Computed values

r2SCAN ΔSCF on r2SCAN+rVV10 geometries predicts that an O atom (bonded to C and Ti, and to Al of the surface; O-C 1.44 Å, O-Ti 1.99 Å, O-surface Al 1.89 Å) of intact adsorbed Ti(OiPr)4 on amorphous Al2O3 with 7.2 OH groups/nm² (0.45 nm⁻² coverage) (remark: its lab check passed, but had no case like this; one small patch, and a learned potential made the glass; the surface is metastable, as it has a lower form; a bond of the surface opens) has an O 1s BE (vs. E_vac of the adsorbate-free surface, one-point calibration to experiment) of 536.79 eV, an oxygen 1s core-electron binding energy shift (ΔCEBE) from the same level in the substrate of 0.76 eV, an initial-state part of BE(O 1s) − BE(substrate O 1s) of 0.97 eV and an O 1s XPS shift due to final-state effects, measured from the substrate's own peak of -0.21 eV.
PBEsol ΔSCF on r2SCAN+rVV10 geometries gives a surface O atom (bonded to Si, and to Si of the adsorbate; 0.3 Å below the adsorbate-free surface's top heavy atom) beside the adsorbed product of the step O-H* + SiMe(OMe)3 → O-SiMe(OMe)2* + MeOH on α-cristobalite SiO2(101) with 4.9 single silanols per nm² (coverage 0.61 per nm²) (remark: its lab check passed, but had no case like this; the product may have lower forms) an O 1s BE (vs. E_vac of the adsorbate-free surface, one-point calibration to experiment) of 538.09 eV and an oxygen 1s core-electron binding energy shift (ΔCEBE) from the same level in the substrate of 0.14 eV.
r2SCAN ΔSCF on r2SCAN+rVV10 geometries gives an O atom (bonded to C, and to Zn of the surface; accepting an H bond from O) of intact adsorbed acetylacetone (enol) on fluorinated hexagonal (wurtzite) ZnO(10-10) with a surface F density of 11.9 nm⁻² (0.75 nm⁻² coverage) (remark: its lab check passed, but had no case like this; the surface is metastable, as it has a lower form; at best metastable, as a reacted form is lower; a bond of the surface opens) an O 1s BE (vs. E_vac of the adsorbate-free surface, one-point calibration to experiment) of 538.84 eV, an oxygen 1s core-electron binding energy shift (ΔCEBE) from the same level in the substrate of 1.67 eV, an initial-state part of BE(O 1s) − BE(substrate O 1s) of 0.52 eV and an O 1s XPS shift due to final-state effects, measured from the substrate's own peak of 1.15 eV.
PBEsol ΔSCF on r2SCAN+rVV10 geometries predicts that a surface O atom (bonded to 2 Hf, and to Hf of the adsorbate; 0.2 Å below the adsorbate-free surface's top heavy atom) beside the adsorbed product of the step O-H* + O-Hf(C5H5)(NMe2)2* → (O)2Hf(C5H5)(NMe2)* + HNMe2 (earlier: HfCp(NMe2)3 binds at O-H and loses NMe2 as HNMe2) on hydroxylated monoclinic HfO2(001), with 7.6 bridging OH per nm² (coverage 0.95 per nm²) (remark: its lab check passed, but had no case like this; the product may have lower forms) has an O 1s BE (vs. E_vac of the adsorbate-free surface, one-point calibration to experiment) of 535.89 eV and an oxygen 1s core-electron binding energy shift (ΔCEBE) from the same level in the substrate of 0.48 eV.